According to DFT (r2SCAN), a sheet of Sn2PtS3Se3 (remark: doubtful) has an electron affinity of 4.68 eV. According to rSCAN, a two-dimensional structure of molybdenum disulfide has an electron affinity of 4.45 eV. At the HSE06@PBE level, a two-dimensional structure of aluminum chloride (+1% biaxial strain in its plane) shows an electron affinity of 2.11 eV. At the hybrid DFT (HSE06) level, a two-dimensional structure of cadmium iodide shows an electron affinity of 3.64 eV. At the DFT-PBEsol level, a sheet of Al2BN3 (-2% biaxial strain in its plane) shows an electron affinity of 1.97 eV. At the LAK level, a sheet of ZrSSe (remark: doubtful) shows an electron affinity of 5.07 eV. According to DFT (r2SCAN), a two-dimensional structure of lithium tetrachloroaluminate has an electron affinity of 2.63 eV. According to HSE06@PBE, a two-dimensional structure of Sb4S3SeTe2 (+2.4% uniaxial strain in its plane, at right angles to a shortest lattice vector) (remark: doubtful) has an electron affinity of 4.40 eV. At the SCAN level, a two-dimensional structure of tin monoxide shows an electron affinity of 3.20 eV. At the DFT-PBEsol level, a two-dimensional structure of WSSe (remark: doubtful) shows an electron affinity of 3.29 eV. At the HSE06@PBE level, a two-dimensional structure of Bi2Te2Se (-1% biaxial strain in its plane) shows an electron affinity of 4.12 eV. According to DFT-PBEsol, a two-dimensional structure of copper(II) fluoride has an electron affinity of 6.83 eV. According to SCAN, a sheet of Bi2S3 (-1% biaxial strain in its plane) has an electron affinity of 4.38 eV. At the DFT-PBEsol level, a sheet of TiSSe (on the lattice of SnSSe) (remark: doubtful) shows an electron affinity of 5.39 eV. At the DFT-PBE level, a two-dimensional structure of NaGaI4 shows an electron affinity of 5.10 eV. According to DFT-PBEsol, a two-dimensional structure of SbNbC2 (on the lattice of SbVC2) (remark: doubtful) has an electron affinity of 5.39 eV. According to revPBE, a two-dimensional structure of W3S4Se2 (remark: doubtful) has an electron affinity of 3.37 eV. According to DFT-PBEsol, a sheet of BiSbTe3 (+2.4% biaxial strain in its plane) has an electron affinity of 4.74 eV. At the DFT-PBEsol level, a two-dimensional structure of In4TeSeS2 (remark: doubtful) shows an electron affinity of 4.24 eV. According to DFT-PBE, a two-dimensional structure of vanadium disulfide (-0.75% uniaxial strain along a shortest lattice vector) has an electron affinity of 5.82 eV. According to DFT (LDA), a two-dimensional structure of BiInSeTe2 has an electron affinity of 5.18 eV. At the DFT (r2SCAN) level, a two-dimensional structure of gallium selenide shows an electron affinity of 3.58 eV. At the DFT (LDA) level, a two-dimensional structure of In3Ga5Se8 (+1% biaxial strain in its plane) shows an electron affinity of 4.36 eV. According to DFT-PBEsol, a two-dimensional structure of CuBiCl4 has an electron affinity of 4.23 eV.